DFT results

| formula | space group | case | theory | remark | result |
|---|---|---|---|---|---|
| Ru2CoNiSi8 | C2/m | -1% biaxial strain in the (001) plane | PBE | - | density of states within about 0.4 eV of the Fermi energy 0.239 states/eV per atom; strain energy per atom 2.096 meV atom⁻¹; average of the two in-plane principal stresses (tension taken as positive) -2.262 GPa |
| Fe6AuSn4 | R-3m | - | PBEsol | - | density of states within about 0.4 eV of the Fermi energy 0.674 states/eV per atom; spin polarisation of the electronic states near the Fermi level -32.29 %; largest single-site spin moment (m_max) 2.168 μB |
| Ta6MnCoC8 | C2/m | - | PBE | - | density of states within about 0.4 eV of the Fermi energy 0.479 states/eV per atom |
| CrVSe4 | Imma | at 1 GPa | PBE | - | density of states within about 0.4 eV of the Fermi energy 0.674 states/eV per atom; spin polarisation of the electronic states near the Fermi level 61.92 %; largest single-site spin moment (m_max) 2.499 μB |
| HfTa3Se5O3 | Pmm2 | - | PBEsol | - | density of states within about 0.4 eV of the Fermi energy 0.290 states/eV per atom |
| Ge3Ti5C5Sn3 | P3m1 | - | LDA | - | density of states within about 0.4 eV of the Fermi energy 0.557 states/eV per atom |
| WMoTe4 | Pm | -3% biaxial strain in the (001) plane, other dimensions held | PBE+D3(BJ) | - | density of states within about 0.4 eV of the Fermi energy 0.321 states/eV per atom; average of the two in-plane principal stresses (tension taken as positive) -6.516 GPa |
| NiPtCo | P3m1 | - | PBEsol | not the ground state; doubtful | density of states within about 0.4 eV of the Fermi energy 1.309 states/eV per atom; largest single-site spin moment (m_max) 1.805 μB |
| CrN | I4/mmm | -2.4% biaxial strain in the (001) plane | LDA | doubtful: the average over energy may be far from the value at the Fermi level itself, and can even change the other way | density of states within about 0.4 eV of the Fermi energy 0.833 states/eV per atom |
| TiMn2 | P63/mmc | -1.5% biaxial strain in the (0001) plane | PBEsol | - | density of states within about 0.4 eV of the Fermi energy 1.258 states/eV per atom; strain energy per atom 7.052 meV atom⁻¹; average of the two in-plane principal stresses (tension taken as positive) -6.080 GPa |
| TiMoSe4 | P-3m1 | - | PBE+D3(BJ) | - | density of states within about 0.4 eV of the Fermi energy 0.276 states/eV per atom |
| W3ReS5Se3 | P3m1 | - | PBE+D3(BJ) | - | density of states within about 0.4 eV of the Fermi energy 0.230 states/eV per atom; spin polarisation of the electronic states near the Fermi level 21.23 %; largest single-site spin moment (m_max) 0.353 μB |
| Sn7Si5 | P3m1 | - | r²SCAN | - | density of states within about 0.4 eV of the Fermi energy 0.108 states/eV per atom |
| CdHgV4O8 | F-43m | - | LDA | not the ground state; doubtful | density of states within about 0.4 eV of the Fermi energy 0.862 states/eV per atom; spin polarisation of the electronic states near the Fermi level 71.85 % |
| Hf2ZrTi3N6 | Cm | +1% biaxial strain in the (001) plane | PBEsol | - | density of states within about 0.4 eV of the Fermi energy 0.369 states/eV per atom; strain energy per atom 3.272 meV atom⁻¹; average of the two in-plane principal stresses (tension taken as positive) 5.104 GPa |
| VW | R-3m | - | PBEsol | doubtful | density of states within about 0.4 eV of the Fermi energy 0.834 states/eV per atom |